formula	symmetry	system	functional	remark	result
rutile VO2	P42/mnm	(001) surface, 7.1 Å film	PBE	-	density of states N(E) averaged over approximately EF ± 0.2 eV 0.452 states/eV per atom; spin polarisation in the vicinity of the Fermi level 95.24 %; highest spin moment of any atom 0.989 μB
Zr2TiNbN4	C2/m	(010) surface, 7.9 Å film	PBE	-	density of states N(E) averaged over approximately EF ± 0.2 eV 0.537 states/eV per atom
monoclinic AsBe₄Ca₂P₃	Cm	-	PBE	-	hole eff. mass (directional harmonic avg.) 0.257 mₑ; isotropic shear modulus μ (Hill approximation) 56.17 GPa; Young's modulus (Voigt–Reuss–Hill average) 136.1 GPa; frequency of the highest optical mode at Γ in the computed cell 526.6 cm⁻¹; ΔE_mix vs. P3̄m1 CaBe₂P₂ and P3̄m1 CaBe₂As₂ 3.908 meV atom⁻¹; Poisson's ratio (Hill) 0.212
NbSSe	-	substitutional Bi on the Nb site in a sheet, 25% Bi	r2SCAN	doubtful	vacuum work function 5.8 eV